r2SCAN+rVV10 gives Rb₃Ce₃CdS₈ [#166] an electric field gradient Vzz at Rb of -5.63 ×10²¹ V/m², an EFG asymmetry (Rb) of 0.63, a magnitude of the Rb quadrupole coupling constant of 18.2 MHz, a Rb NQR frequency ν_NQR (highest line) of 9.67 MHz, an electric field gradient Vzz at Cd of 2.19 ×10²¹ V/m² and an EFG asymmetry (Cd) of 0.00.
r2SCAN+SOC predicts that FePt₄Ag [#123] has a local orbital moment on Fe for spin quantisation along the c axis of 0.069 μB and a Fe orbital moment for magnetization along the a axis of 0.071 μB.
r2SCAN meta-GGA predicts that Ca₄RuIr₂ [#12] has an electric field gradient Vzz at Ir of 11.1 ×10²¹ V/m² and an EFG asymmetry (Ir) of 0.06.
When MgCu2 (Fd-3m) is measured, the shear modulus is 36 GPa (Voigt average from measured stiffnesses), the C11 is 123 GPa and the C12 is 71.7 GPa. r2SCAN+D4 predicts that C15 MgCu₂ has a shear modulus of a randomly oriented polycrystal of 42.6 GPa, a Young's modulus (isotropic average) of 113 GPa, an aggregate Poisson's ratio of 0.325, a C11 of 152 GPa, a C12 of 85.3 GPa and a C13 of 85.3 GPa.
r2SCAN meta-GGA predicts that CaCrPa2O8 [Cmmm] has an avg. Bader charge (Ca) of 1.62 e, an avg. Bader charge (Cr) of 2.12 e, an avg. Bader charge (Pa) of 2.97 e and an avg. Bader charge (O) of -1.21 e.
r2SCAN+SOC gives HfZr₃Co₈ [#160] a magneto-crystalline anisotropy energy density K_MCA of 0.27 MJ/m³, a MAE of 0.035 meV per magnetic atom, a magnetic anisotropy field HK of 1.2 T, a dimensionless magnetic hardness (κ) of 1.03 and a theoretical maximum energy product of 64 kJ/m³.
r2SCAN+U gives Ca₃Mo₂Si₃O₁₂ [#230] (temp. 300 K) a heat-carrier mean free path (median) of 41 nm, a median heat-carrier speed of 3.9 km/s and a median phonon scattering time for heat-carrying modes of 8.6 ps.
r2SCAN meta-GGA gives Mg2BiS [R-3m] a T_lum (film thickness 10 nm) of 43 %.
r2SCAN+rVV10 shifted to the HSE06 gap predicts that Rb2UOS3 [Immm] has an α at 589 nm (direct transitions only) of 14 per μm.
r2SCAN meta-GGA gives TiPtCu [#63] an electric field gradient Vzz at Pt of 3.72 ×10²¹ V/m² and an EFG asymmetry (Pt) of 0.41.
r2SCAN meta-GGA gives a neutral vacancy on the La sublattice (V(La)) in SrCa₂LaPt [#123] (La-rich conditions) (remark: ends as Sr on La's site beside a vacancy of Sr) a defect formation energy of 1.22 eV.
r2SCAN+SOC gives MnRh₄AuGa₂ [#123] a local orbital moment on Mn for spin quantisation along the c axis of 0.024 μB, a local orbital moment on Rh for spin quantisation along the c axis of 0.007 μB, a Mn orbital moment for magnetization along the a axis of 0.023 μB and a Rh orbital moment for magnetization along the a axis of 0.014 μB.